Simulation summary

hexagonal CoZnMn2Ge2 (space group P-6m2, hexagonal) by AM05 → density of states within about 0.2 eV of the Fermi level 0.600 states/eV per atom, spin polarisation near the Fermi level -4.55 %, largest spin moment on one atom 2.577 μB
CdSnP2 (space group R3m), -2.4% uniaxial strain along [1-100] by DFT (PBEsol) → density of states within about 0.2 eV of the Fermi level 0.133 states/eV per atom, energy relative to the unstrained cell 2.175 meV/atom, uniaxial stress, positive in tension -1.119 GPa
monoclinic Ni2PdPtGe4 (space group Pm, monoclinic), -2% equibiaxial strain in (001) by WC (remark: doubtful: the average over energy may be far from the value at the Fermi level itself, and can even change the other way) → density of states within about 0.2 eV of the Fermi level 0.332 states/eV per atom
orthorhombic NbTiSi4 (space group F222, orthorhombic), +1% equibiaxial strain in (100) by DFT (PBEsol) → density of states within about 0.2 eV of the Fermi level 0.271 states/eV per atom, energy relative to the unstrained cell 3.399 meV/atom, mean in-plane stress, positive in tension 3.990 GPa
orthorhombic Ru2WZr3Si3 (space group Amm2, orthorhombic), +3% equibiaxial strain in (001), other strain components zero by DFT (PBE) → density of states within about 0.2 eV of the Fermi level 0.431 states/eV per atom, energy relative to the unstrained cell 36.84 meV/atom, mean in-plane stress, positive in tension 11.17 GPa
hexagonal V3Ta2C5 (space group P-6m2, hexagonal) by DFT (PBE) → density of states within about 0.2 eV of the Fermi level 0.964 states/eV per atom
VHfS4, 2D sheet, +4% in-plane biaxial strain by RPBE → density of states within about 0.2 eV of the Fermi level 0.610 states/eV per atom, spin polarisation near the Fermi level 98.98 %, largest spin moment on one atom 1.320 μB, energy relative to the unstrained cell 29.08 meV/atom, mean in-plane stress, positive in tension 2.996 N/m
monoclinic MoW2Ta (space group P2/m, monoclinic) by RPBE → density of states within about 0.2 eV of the Fermi level 0.376 states/eV per atom, mean Fermi velocity 7.623 10⁵ m/s
trigonal AlB3N3P (space group P3m1, trigonal), at 1.5 GPa by PBE+D3(BJ) → density of states within about 0.2 eV of the Fermi level 0.089 states/eV per atom
rhombohedral CoBiO3 (space group R3c, rhombohedral), -1% equibiaxial strain in (0001) by DFT-LDA (remark: doubtful: the average over energy may be far from the value at the Fermi level itself, and can even change the other way) → density of states within about 0.2 eV of the Fermi level 0.353 states/eV per atom
Mg2AsTe2 (space group P63/mmc), at 3 GPa by DFT (PBE) → density of states within about 0.2 eV of the Fermi level 0.620 states/eV per atom
trigonal AlTaHfC (space group P-3m1, trigonal), +1.2% strain applied along the [0001] axis by DFT (PBE) → density of states within about 0.2 eV of the Fermi level 0.322 states/eV per atom, energy relative to the unstrained cell 1.653 meV/atom, uniaxial stress, positive in tension 2.787 GPa
tetragonal Al6CuAg (space group P4/mmm, tetragonal) by WC → density of states within about 0.2 eV of the Fermi level 0.357 states/eV per atom
NiSi2 (space group Fm-3m), at 12 GPa by DFT (PBEsol) → density of states within about 0.2 eV of the Fermi level 0.289 states/eV per atom, mean Fermi velocity 6.154 10⁵ m/s
layered perovskite Sr2RuO4 (space group I4/mmm), -1.5% biaxial strain in the (001) plane by DFT (PBEsol) → density of states within about 0.2 eV of the Fermi level 0.418 states/eV per atom, energy relative to the unstrained cell 7.327 meV/atom, mean in-plane stress, positive in tension -6.115 GPa
hexagonal Sn2CuAu (space group P-6m2, hexagonal), +0.8% equibiaxial strain in (0001) by RPBE → density of states within about 0.2 eV of the Fermi level 0.358 states/eV per atom
tetragonal Nb4N5 (space group I4/m, tetragonal) by DFT (PBE) → density of states within about 0.2 eV of the Fermi level 0.214 states/eV per atom
cubic Al (space group I-43d, cubic) by WC → density of states within about 0.2 eV of the Fermi level 0.414 states/eV per atom
EuTlSSe (space group R3m), on the lattice of YbTlSSe by DFT (PBE) (remark: doubtful) → density of states within about 0.2 eV of the Fermi level 1.074 states/eV per atom, spin polarisation near the Fermi level 72.49 %
AuCu3-type In3Y by DFT (r2SCAN) → density of states within about 0.2 eV of the Fermi level 0.420 states/eV per atom, mean Fermi velocity 7.553 10⁵ m/s, shear modulus (Hill average) 28.80 GPa, Young's modulus (Hill average) 74.56 GPa, elastic constant C11 98.17 GPa, elastic constant C12 41.57 GPa
MoTaTe4, 2D sheet by DFT (PBEsol) → density of states within about 0.2 eV of the Fermi level 0.341 states/eV per atom
HfNbCl6 (space group Fm-3m) by SCAN → density of states within about 0.2 eV of the Fermi level 0.692 states/eV per atom
body-centered cubic V, at 1.5 GPa by DFT (r2SCAN) → density of states within about 0.2 eV of the Fermi level 1.645 states/eV per atom, mean Fermi velocity 4.174 10⁵ m/s
trigonal ReMoS3Se (space group P3m1, trigonal) by DFT (PBEsol) → density of states within about 0.2 eV of the Fermi level 0.605 states/eV per atom, largest spin moment on one atom 0.000 μB
cubic ZrLu3P4 (space group Pm-3m, cubic) by DFT (PBE) (remark: doubtful) → density of states within about 0.2 eV of the Fermi level 0.192 states/eV per atom
tetragonal SnIn2Ag2Sb (space group P-4m2, tetragonal) by SCAN → density of states within about 0.2 eV of the Fermi level 0.348 states/eV per atom
tetragonal Ru2WTi (space group P4/mmm, tetragonal), -1.5% equibiaxial strain in (001) by DFT (PBE) → density of states within about 0.2 eV of the Fermi level 0.695 states/eV per atom, mean Fermi velocity 4.786 10⁵ m/s
Sb2RuAlO6 (space group C2/m), at 12 GPa by DFT (PBE) → density of states within about 0.2 eV of the Fermi level 0.325 states/eV per atom, spin polarisation near the Fermi level -17.32 %
BaZrO2 (space group R3m), -3% uniaxial strain along [0001], other dimensions held by rev-vdW-DF2 (remark: doubtful) → density of states within about 0.2 eV of the Fermi level 0.363 states/eV per atom
cubic Ir2ZrLi (space group Fm-3m, cubic), at 2 GPa by DFT (r2SCAN) → density of states within about 0.2 eV of the Fermi level 0.452 states/eV per atom, mean Fermi velocity 7.465 10⁵ m/s
cubic ordered Nb0.5Ta0.5Mo (space group Fm-3m, cubic) by DFT (r2SCAN) → density of states within about 0.2 eV of the Fermi level 0.561 states/eV per atom, mean Fermi velocity 8.265 10⁵ m/s
cubic PtNi3 (space group Pm-3m, cubic), in the Ni3Fe lattice by revPBE → density of states within about 0.2 eV of the Fermi level 1.520 states/eV per atom, spin polarisation near the Fermi level -68.16 %, largest spin moment on one atom 0.715 μB